DFT results

SiSn₃V₁₂ (space group Pmmm, orthorhombic); r2SCAN; shear modulus G 67 GPa; Young's modulus of elasticity 175 GPa